First-principles data

trigonal tellurium, interstitial Cr (Cr(i)), using elemental reference phases for the atomic chemical potentials / HSE06 (remark: an unsure finite-size correction; a lower state may be missing; a hybrid suits this metal reservoir poorly; not checked against measurements) / midgap formation energy 0.41 eV / most stable charge state with the Fermi level at midgap 1 e / formation energy (charge +2, Fermi level at VBM) -0.08 eV / formation energy (charge +1, Fermi level at VBM) 0.05 eV / formation energy (charge 0, Fermi level at VBM) 0.65 eV